DFT results

r2SCAN on HSE06 geometries run on beta-silicon nitride in P63/m, hexagonal, Ir_{Si}, defect charge -2, electron spin 1/2, point symmetry ~C1 (remark: the ground state is unsure) finished: total iridium spin population = 0.62 electrons, total nitrogen spin population = 0.30 electrons, total silicon spin population = 0.09 electrons